With r2SCAN on r2SCAN+rVV10 geometries, we obtain for a freestanding (0001)-oriented film of wurtzite ZnO (P63mc, 7 cation layers thick) (2×2 cell, with 2 × (OH⁻ added on the positive face and H⁺ added on the negative face), doped with 1 In for Zn and 1 N for O per 36 Å² cell, dopants in the middle layers) (remark: not checked against measurements) a solution energy (taking up bixbyite In2O3 and NH3 and giving off wurtzite ZnO and H2O) of 2.347 eV per In.